We ran r²SCAN on the (11$\bar{2}$0) surface plane of trigonal YAgF$_{4}$ (yttrium silver fluoride) (P3, trigonal) and found that its E$_{surf}$ is 0.59 J/m^2.

When chalcopyrite lithium aluminum telluride(110) surface is calculated with r2SCAN+rVV10, the E$_{surf}$ is 0.49 J/m^2.

We ran r2SCAN+rVV10 on the (112) surface plane of tetragonal TlAg$_{2}$AlS$_{4}$ (thallium silver aluminum sulfide) (I$\bar{4}$, tetragonal) and found that its E$_{surf}$ is 0.61 J/m^2.

When the (20$\bar{2}$1) surface plane of hexagonal MgPt$_{2}$Si (magnesium platinum silicide) (P6$_{3}$/mmc, hexagonal) is calculated with r²SCAN, the E$_{surf}$ is 1.49 J/m^2.

We ran r2SCAN+rVV10 on rhombohedral SiS$_{2}$F$_{12}$(10$\bar{1}$7) surface (R$\bar{3}$, rhombohedral) and found that its E$_{surf}$ is 0.18 J/m^2.

We ran GGA-PBEsol on the (11$\bar{2}$0) surface plane of hexagonal Ni$_{2}$TaSi (nickel tantalum silicide) (P6$_{3}$/mmc, hexagonal) (nonmagnetic calculation) and found that its E$_{surf}$ is 2.66 J/m^2.

When M-neodymium tantalate(010) surface is calculated with r²SCAN, the E$_{surf}$ is 0.80 J/m^2.

We ran r²SCAN on the (112) surface plane of tetragonal PdIr$_{2}$O$_{6}$ (palladium iridium oxide) (P4$_{2}$/mnm, tetragonal) and found that its E$_{surf}$ is 1.66 J/m^2.

We ran r²SCAN on the (100) surface of ZrTi3N4 (Pm-3m) and found that its E$_{surf}$ is 1.45 J/m^2.

We ran r2SCAN+rVV10 on rhombohedral In$_{7}$AsP$_{6}$(14$\bar{5}$0) surface (R3, rhombohedral) and found that its E$_{surf}$ is 0.82 J/m^2.

When the (10$\bar{1}$4) surface plane of hexagonal ZrNbC$_{2}$ (zirconium niobium carbide) (P6$_{3}$/mmc, hexagonal) is calculated with r²SCAN, the E$_{surf}$ is 2.55 J/m^2.

We ran r²SCAN on the (10$\bar{1}$0) surface plane of hexagonal CrVN$_{2}$ (chromium vanadium nitride) (P6$_{3}$/mmc, hexagonal) and found that its E$_{surf}$ is 2.66 J/m^2.

When the (230) surface of Hf2ZrGe3 (Pnma) is calculated with r²SCAN, the E$_{surf}$ is 1.18 J/m^2.

We ran r²SCAN on the (10$\bar{1}$6) surface plane of trigonal Zr$_{3}$Ta$_{8}$C$_{7}$ (zirconium tantalum carbide) (P$\bar{3}$m1, trigonal) and found that its E$_{surf}$ is 2.27 J/m^2.

When tetragonal Ba$_{2}$ZnGe$_{2}$OS$_{6}$(110) surface (P$\bar{4}$2$_{1}$m, tetragonal) is calculated with r²SCAN, the E$_{surf}$ is 0.51 J/m^2.

We ran r2SCAN+rVV10 on the (110) surface plane of tetragonal LiHg$_{2}$InS$_{4}$ (lithium mercury indium sulfide) (I$\bar{4}$, tetragonal) and found that its E$_{surf}$ is 0.56 J/m^2.